In2Te3, freestanding sheet
functional: PBEsol
calculated VBM–CBM gap: 0.00 eV

molybdenite (MoS2) (space group P6_3/mmc, #194), pressurized to 1 GPa
functional: B3PW91
calculated VBM–CBM gap: 1.80 eV

Ba3ZrTi2O9 (space group Pmm2), +2% uniaxial strain along [001]
functional: HSE06
calculated VBM–CBM gap: 3.65 eV

tetragonal B2Te5 (space group I4/m, #87)
functional: r²SCAN+rVV10
calculated VBM–CBM gap: 0.86 eV

cubic ordered Hf0.5Zr0.5W2 (space group F-43m, #216), ε_biax = +1.5% in the (001) plane
functional: PBE
calculated VBM–CBM gap: 0.00 eV

trigonal Cd6S3Se2Te (space group P31m, #157)
functional: PBE0@PBE
calculated VBM–CBM gap: 2.02 eV

rutile TiO2 (space group P4_2/mnm, #136)
functional: r2SCAN
calculated VBM–CBM gap: 2.37 eV
lab value: band gap 3.1 eV (rutile, nominal reported gap)

cubic V3Si
functional: MS2
calculated VBM–CBM gap: 0.00 eV
lab value: band gap 0 eV (a metal, no gap)

Al4P3As (space group Cm)
functional: HSE06@PBE
calculated VBM–CBM gap: 2.16 eV

3C-SiC (space group F-43m, #216), ε_biax = +2.25% in the (110) plane
functional: GW (G0W0 from PBE)
calculated VBM–CBM gap: 1.95 eV
lab value: unstrained SiC (3C, F-43m): band gap 2.39 eV

cubic Rh2CaO4 (space group Fd-3m, #227), sheared by +4.5% between the [001] and [110] axes
functional: PBE
calculated VBM–CBM gap: 1.13 eV

HfC (space group P63mc)
functional: PBE0@PBE
calculated VBM–CBM gap: 1.86 eV